Computed values

According to LDA, CsCl-type osmium monosilicide has a net magnetization of 0.0 Bohr magnetons per atom.
According to LDA, Al2Cu4La (#62) has a net magnetization of 0.0 Bohr magnetons per atom.
At the OFR2 level, CrPt2 (#139) shows a net magnetization of 0.0 Bohr magnetons per atom.
At the r²SCAN level, Hf15O56Y16Zr (#166) shows a net magnetization of 0.0 Bohr magnetons per atom.
According to r²SCAN, ThYZn17 (#160) has a net magnetization of 0.0 Bohr magnetons per atom.
According to r²SCAN, Ag2Au2Zn (C2/m) has a net magnetization of 0.0 Bohr magnetons per atom.
At the r²SCAN level, LiO4SiTm (#62) (remark: 4f moments left out) shows a net magnetization of 0.0 Bohr magnetons per atom.
At the r²SCAN level, AsNb5Si2 (#140) shows a net magnetization of 0.0 Bohr magnetons per atom.
At the PBE0 level, AgHf7O16 (#1) (remark: the magnetic order is undecided) shows a net magnetization of 0.0 Bohr magnetons per atom.
At the rev-vdW-DF2 level, InSiTe3 (P-31m) shows a net magnetization of 0.0 Bohr magnetons per atom.
According to r2SCAN+rVV10, Br2Ho2N (#166) (remark: 4f moments left out) has a net magnetization of 0.0 Bohr magnetons per atom.
According to r²SCAN, Ge3Ho2Pt9 (#15) (remark: 4f moments left out) has a net magnetization of 0.0 Bohr magnetons per atom.